First-principles data

formula  space group  method  volume [Å³ per atom]
YCo2BSi  I4mm  DFT (PBEsol)  13
Si3Se4  C2/m  hybrid DFT (HSE06)  21
AgSi  Immm  r2SCAN+SOC  18
Sc2N  R-3m  DFT (PBEsol)  16